Within r2SCAN+SOC, WVN (C2/m) is found to have a computed band gap of 0.00 eV.

NaAlSnPbO6 (R3) was studied in DFT-PBEsol, where its computed band gap equals 0.91 eV.

Within DFT-r2SCAN, Ag2O3 (silver(III) oxide) (Fdd2) is found to have a computed band gap of 0.67 eV.

Within DFT-PBEsol, NaLi2AcP2 (P-3m1) (-3% biaxial strain in the (0001) plane) is found to have a computed band gap of 0.65 eV.

KGaGeSeS3 (P1) was studied in r2SCANh, where its computed band gap equals 3.45 eV.

ordered AlP0.25As0.75 (Amm2) (P = 4 GPa) was studied in SCAN0, where its computed band gap equals 2.76 eV.

Within DFT-HSE06, WRu3N4 (P3m1) (on the lattice of WMo3N4) is found to have a computed band gap of 0.00 eV.

Sc2AsSe (P63/mmc) (constrained to the Sc2AsTe lattice) was studied in rev-vdW-DF2, where its computed band gap equals 0.00 eV.

Au2CuSbSe4 (I-42m) (P = 0.5 GPa) was studied in r2SCAN+SOC, where its computed band gap equals 0.00 eV.

Pb2SnS3 (P-3m1) was studied in DFT-HSE06, where its computed band gap equals 0.27 eV.

SrCaTi2F10 (C2) was studied in GW (G0W0 from r2SCAN), where its computed band gap equals 4.83 eV.

YHfZr2N (P4/mmm) (constrained to the ScHfZr2N lattice) was studied in DFT-HSE06, where its computed band gap equals 0.00 eV.